Calculated properties

Compound & Space group & Functional & Phonon free energy F$_{ph}$(50 K) [meV/atom] & Phonon free energy F$_{ph}$(100 K) [meV/atom] & Phonon free energy F$_{ph}$(200 K) [meV/atom] & Phonon free energy F$_{ph}$(298 K) [meV/atom] & Phonon free energy F$_{ph}$(600 K) [meV/atom] & Phonon free energy F$_{ph}$(1000 K) [meV/atom] \\
\hline
orthorhombic RhSi (rhodium monosilicide) & Pnma & r²SCAN & 46 & 45 & 33 & 12 & -92 & -289 \\